formula & space group & case & method & remark & result \\
\hline
melt-quenched amorphous InGaZnO$_{4}$ (quench rate 3 K/ps) & - & O atom (neighbours In at 2.06 Å (which has 6 O), In at 2.09 Å (5 O), In at 2.13 Å (6 O)), non-defective cell, melt-quench realization 4, spectrum broadened by 1 eV, photon energies calibrated using the experimental ZnO peak & r²SCAN with half a core hole & such values missed their lab check; a learned potential made the glass & O K-edge absorption onset at a cross section of 0.25 Mb 531.14 eV; centroid energy of the O K-edge absorption spectrum between 528 and 548 eV 538.49 eV; O K-edge XAS peak position (1st of 3 peaks) 533.1 eV; energy position of oxygen K-edge XANES peak 2 of 3 537.9 eV; position of the 3rd of 3 oxygen K-edge X-ray absorption peaks 541.5 eV \\
gaseous AlC6H13O3, the monomer of Al2(C4H7O3)2(Me)4 (C4H7O3 has SMILES COC(=O)C(C)[O-]) & - & from the crystal with space group P21/c, 2 formula units per primitive cell, hypothetical packing copied from the Ga analogue & rev-vdW-DF2 & - & net dipole moment 5.69 D; minimum harmonic wave number 31 cm⁻¹ \\
a-MoO$_{3}$ with 4.1 OH/nm² (Mo native oxide model) & - & HfCl4 adsorbed on a full inhibitor layer of (dimethylamino)trimethylsilane (bound by SiMe3(NMe2) + H* → SiC3H9* + C2H7N; 2.7 per nm²), 1.46 nm² supercell & transition-state theory on rev-vdW-DF2//r²SCAN+rVV10 & not checked against measurements; one patch of a glass that a learned potential made; with estimated vibrations & activation energy of non-dissociative desorption at 250 °C (Arrhenius) 0.76 eV; log10 of the rate constant for non-dissociative desorption in s⁻¹ at 150 °C 8.8; log10 of the rate constant for non-dissociative desorption in s⁻¹ at 250 °C 10.5; log10 of the rate constant for non-dissociative desorption in s⁻¹ at 350 °C 11.7 \\
α-cristobalite SiO$_{2}$(101) at a hydroxyl coverage of 4.9 nm⁻² (one OH per silanol Si) & - & reaction O-Si(OEt)3* + H → O-Si(OEt)2(OCHMe)* + H2 (hydrogen abstraction by a radical; following O-H* + Si(OEt)4 → O-Si(OEt)3* + EtOH; the grafted Si is bonded to one O of the surface), 1.63 nm² supercell & RPBE//r²SCAN+rVV10 & not checked against measurements & forward barrier from the adsorbed state 0.09 eV; saddle-point energy relative to the reactant asymptote 0.15 eV; E$_{a}$,rev (from adsorbed products) 0.53 eV; overall energy barrier including desorption (largest rise from any state to a subsequent one) 0.15 eV \\
the gas-phase dissociative ionization e⁻ + OsBr → Os + Br⁺ + 2 e⁻ & - & - & B2GP-PLYP-D3(BJ)//ωB97X-D3(BJ) & not checked against measurements; includes a large, rough spin-orbit shift & thermodynamic energy threshold E$_{thr}$ at 0 K 14.69 eV \\
intact Si–Si bond close to the SiO$_{2}$/Si(001) interface & - & 0.2 Å into the amorphous SiO2 from interface 2, total charge 0, reaction: Si-Si + HF → Si-F + H-Si & r²SCAN+rVV10 + transition-state theory with a kT/h prefactor & one path at one site in one model; not checked against measurements & common logarithm of the forward rate coefficient in s⁻¹, with zero-point correction, at 125 °C 3.9; common logarithm of the forward rate coefficient in s⁻¹, with zero-point correction, at 400 °C 7.8; log10(k$_{rev}$/s⁻¹) with zero-point energy correction at 125 °C -12.6; log10(k$_{rev}$/s⁻¹) with zero-point energy correction at 400 °C -1.9 \\
formation of Hhfac* and CH$_{3}$O* from hfac* and CH$_{3}$OH* on Rh(111) & - & Hhfac: hexafluoroacetylacetone (enol), hfac: hexafluoroacetylacetonate & harmonic transition-state theory on optB88-vdW//rev-vdW-DF2 & the same calculation in rev-vdW-DF2 missed its lab check on barriers; a lower minimum lies just before the saddle; no saddle was found on the path & log10 of the forward rate constant in s⁻¹ at 200 °C, per site at unit coverages 11.2; log10 of the forward rate constant in s⁻¹ at 300 °C, per site at unit coverages 11.4; log10 of the forward rate constant in s⁻¹ at 400 °C, per site at unit coverages 11.6 \\
P21/c monoclinic Hf$_{0.5}$Zr$_{0.5}$O$_{2}$ with 3.12% Gd and 3.12% Sc cation-site substitution and 1.56% compensating O-site vacancies & - & zero external stress, random alloy modelled by one Hf$_{15}$Zr$_{15}$GdScO$_{63}$ SQS & HSE06 & not checked against measurements; 4f levels left out & theoretical E$_{g}$ (counting any defect levels) 5.20 eV \\
HfZrO$_{4}$ (hafnium zirconium oxide) & Cmmm, No. 65 & As$_{i}$ & DD-RSH-CAM & a lower state may be missing; this method missed its lab check & charge-state transition level (3-/-) referenced to the VBM 4.77 eV; charge-state transition level (3-/-) under the CBM 1.68 eV \\
Ca + La system (two neutral atoms in free space) & - & for the lowest-energy unrestricted determinant found & scalar-relativistic MP2 & unlike r2SCAN's & 2M_S at R = 0.4 Å 3; 2M_S at R = 0.45 Å 3; 2M_S at R = 1.4 Å 3; 2M_S at R = 2 Å 1; 2M_S at R = 2.6 Å 1 \\
CuAu-type GaInAs$_{2}$ & - & diffusion of interstitial silver, an ordered alloy, path: the lowest for long-range travel, charge +1 & HSE06 & a rival form or path lies close; not checked against measurements & migration volume (positive if pressure raises the barrier) 3.4 Å3; dE_m/dε for in-plane biaxial strain, (001) plane (ε > 0 in tension) -13 meV/%; min. dE_m/dε over orientations (uniaxial stress ∥ [100], tetragonal cell, tensile ε > 0) -25 meV/%; upper limit over orientations of the change in hopping barrier per unit tensile strain, uniaxially stressed along [100] of the tetragonal cell 12 meV/% \\
wurtzite GaN & P63mc & As on N's site next to B on Ga's site, charge 0, atom: As with 1 B at 2.02 Å and 3 Ga at 2.28 Å, part of the defect & r²SCAN ΔSCF & such values missed their lab check & As 3d XPS chemical shift vs. As on the Ga site (q = +2) -5.06 eV; As 3d BE shift due to initial-state effects, relative to the As-on-Ga defect at q = +2 -5.13 eV; core-hole screening contribution to the As 3d binding-energy shift with respect to substitutional As_Ga with charge +2 0.07 eV \\